EAM (force field) run on Co₂PdNi₆ in C2/m (remark: without LO-TO splitting) finished: highest zone-center phonon frequency = 291 cm⁻¹
HSE06 run on Ba4PtSeI2 in P2/m, on the lattice of Ba4PtSI2 finished: density of states within about 0.2 eV of the Fermi level = 0.443 states/eV per atom
mBEEF run on In₃Ga₃Sb₅As in Pm (remark: doubtful: it includes the strain energy of another functional's geometry) finished: formation energy = -0.14 eV per atom
r2SCAN run on Cr₃Te₂Se₂ in C2/m finished: net magnetic moment = 1.43 μB per atom
PBEsol run on Ta₄MoRuC₂N₄ in Cm, +1% biaxial strain in the (001) plane finished: density of states within about 0.4 eV of the Fermi level = 0.441 states/eV per atom, energy relative to the unstrained cell = 3.084 meV/atom, mean in-plane stress, positive in tension = 4.463 GPa
HSE06 run on TlVF₈ in Amm2, -1% uniaxial strain along [001] finished: lattice constant a = 7.024 Å, lattice constant b = 6.309 Å, lattice constant c = 6.150 Å, density = 4.963 g/cm³, mean distance to the nearest neighbour = 1.899 Å, shortest distance from V to its first shell of neighbours = 1.703 Å
PBEsol run on CePd₂Zn₃ in P6/mmm finished: formation energy = -0.53 eV per atom
r2SCAN+D3(BJ) run on HfSn₃SSe₇ in P3m1 finished: hole mass (harmonic mean over directions) = 0.310 m_e
MACE-MPA-0 (machine-learned potential) run on YHfZr₆Cu₄ in I4mm finished: volume = 19.9 Å³ per atom
PBE0 run on Ga3In4BN8 in P3m1 finished: calculated smallest direct gap = 1.888 eV
r2SCAN run on Cd₃Zn₅Se₄Te₄ in R3m, -2.25% uniaxial strain along [0001], other dimensions held finished: calculated smallest direct gap = 0.602 eV
mBEEF run on MgRhF₆ in R-3 finished: largest spin moment on one atom = 0.737 μB